formula, symmetry, method, remark, result
Ca3SiF2, Cmcm, PET-MAD-S 1.6 (machine-learned potential), -, G_VRH 24.46 GPa; VRH-averaged elastic modulus E 62.39 GPa; Hill-averaged Poisson ratio 0.275; polycrystalline P-wave velocity 5.750 km s⁻¹; transverse elastic wave velocity in the polycrystal 3.201 km s⁻¹; θD from elastic constants 381.1 K
CaHOF, #160, optB88-vdW, -, calculated direct band gap 4.877 eV
Al₃BP₄, #38, SG4, -, E_form -0.29 eV per atom
MgSc₂Se₄, #166, PET-OMat-S+D3(BJ) (machine-learned potential), without LO-TO splitting, highest phonon wavenumber at q = 0 (without LO–TO splitting) 357 cm-1